First-principles data

PBEsol gives Zr4NbCN4 (space group R3m) (+3.6% biaxial strain in the (0001) plane, other dimensions held) (remark: doubtful: the k-mesh, or the interpolation on it, may be too coarse) a density of states within about 0.2 eV of the Fermi level of 0.348 states/eV per atom.
HSE06 predicts that hexagonal CuKSe (space group P6$_3$/mmc) has a calculated smallest direct gap of 1.375 eV and a median energy of the optical transitions of 5.448 eV.
r2SCAN gives tetragonal PtCoSi$_4$ (space group P4/mmm) a lowest optical phonon at the zone centre (negative if imaginary) of 136.0 cm⁻¹.
TM gives orthorhombic ordered In$_{0.875}$Al$_{0.125}$Sb (space group Amm2) (-3% axial strain in the [010] direction) (remark: doubtful: the gap is so narrow that the bands may be crossed or inverted) a calculated smallest direct gap of 0.098 eV.